Calculated properties

amorphous InGaZnO4 (cooled at 3 K/ps), O atom (neighbours Ga at 1.87 Å (which has 3 O), Ga at 1.94 Å (3 O), Zn at 2.21 Å (4 O), In at 2.34 Å (5 O); 2.79 Å from the defect) at an O vacancy holding one H (charge 0; as H on metal; the missing O was bonded to 1 In and 2 Ga; nearest metals Ga at 1.8 Å, Ga at 2.2 Å, In at 2.4 Å, In at 3.2 Å and In at 3.7 Å) by r2SCAN (remark: a learned potential made the glass; it may ionize in a larger cell; this form is never the stable one in HSE06) => s-like net spin within the atom's PAW radius 0.007 electrons, p spin population ρ_p inside the atom's PAW sphere 0.039 electrons